Calculated properties

Formula & Symmetry & System & Functional & Remark & Result \\
\hline
RuGe2 & C2/m & - & MGGAC & doubtful: the average over energy may be far from the value at the Fermi level itself, and can even change the other way & density of states N(E) averaged over approximately E_F ± 0.2 eV 0.161 states/eV per atom \\
cubic zirconium nitride & - & applied [001]–[110] shear of +2.25% & GGA-PBEsol & - & density of states N(E) averaged over approximately E_F ± 0.2 eV 0.324 states/eV per atom; ⟨v_F⟩ 10.24 10⁵ m/s; strain energy per atom 1.902 meV atom⁻¹; τ 2.471 GPa \\
InHf3B & Pm-3m & - & DFT-LDA & - & density of states N(E) averaged over approximately E_F ± 0.2 eV 0.496 states/eV per atom \\
SnTeH2 & R-3m & - & TM & - & density of states N(E) averaged over approximately E_F ± 0.2 eV 0.390 states/eV per atom \\